Simulation summary

[DFT (r2SCAN)] crystalline Mo3NbN4/amorphous ZrO2 interface, with 4.5 O/nm² at the interface (remark: a learned potential made the glass; this method failed its lab check): EWF = 4.727 eV
[DFT (r2SCAN)] crystalline HfScN2/amorphous Al2O3 interface, with 2 O/nm² at the interface (remark: a learned potential made the glass; this method failed its lab check): EWF = 3.934 eV
[DFT (r2SCAN)] Ga3In on amorphous ZrO2 (remark: a learned potential made the glass; this method failed a lab check: effective work function on HfO₂): EWF = 4.014 eV
[DFT (r2SCAN)] Ir3Sr/amorphous HfO2 interface (remark: a learned potential made the glass; this method failed a lab check: effective work function on HfO₂): EWF = 3.592 eV